Ba$_{3}$AuAg$_{3}$, slab cut parallel to the (100) plane, about 11 Å thick (on the ordered crystal's own axes), with Cd for the outermost Ag by r2SCAN → DOS near E$_{F}$ (about ±0.2 eV) 0.663 states/eV per atom
LaTaGe, slab cut parallel to the (100) plane, about 8 Å thick (on the ordered crystal's own axes), with Y for the outermost La by HSE06 → calculated bandgap energy 0.00 eV
BaSnO$_{3}$ [No. 148], neutral Ba vacancy, 40-atom cell, from the pure elements by HSE06 (remark: doubtful: it includes the strain energy of another functional's geometry) → formation energy E$_{f}$ 8.63 eV
Nb$_{5}$In [No. 123] by r2SCAN → lattice parameter a 3.418 Å, c-axis lattice parameter 9.551 Å
SnSi7C2 [Cm], neutral Si vacancy (site 6 of 7), 30-atom cell, from the pure elements by PBEsol → formation energy E$_{f}$ 2.31 eV
PdHgRh2O6 [Cmmm], N substituting for O (2-fold site), 1 in 18 by PBEsol → ΔE$_{sub}$ 2.50 eV
Au$_{2}$Cu$_{2}$Sn$_{3}$Bi(11$\bar{2}$0) surface [No. 156], 8.6 Å film by r2SCAN (remark: doubtful) → DOS near E$_{F}$ (about ±0.2 eV) 0.390 states/eV per atom
TaSn2S3Se3 [P3m1], Te substituting for Se (site 1 of 3), 1 in 12 by PET-OMAD-S (machine-learned potential) (remark: doubtful: it includes the strain energy of another functional's geometry) → ΔE$_{sub}$ 0.71 eV